Formula	Symmetry	Functional	Result
ordered CdTe<sub>0.25</sub>Se<sub>0.75</sub>	Cm, monoclinic	r²SCAN+rVV10	decomposition energy for Se(s) loss 1.43 eV per Se atom
Hf<sub>2</sub>TiO<sub>5</sub>	Amm2, orthorhombic	r²SCAN+U	theoretical electronic band gap 0.00 eV
LaSbSe	C2/m, monoclinic	HSE	theoretical electronic band gap 0.00 eV
YTi<sub>4</sub>N<sub>5</sub>	P1, triclinic	r²SCAN	density 5.40 g/cm^3; signed distance to the hull of all other phases (positive above) 90 meV atom⁻¹; atomisation energy per atom 6.54 eV atom⁻¹; electronic DOS g(E<sub>F</sub>) 0.36 per eV per atom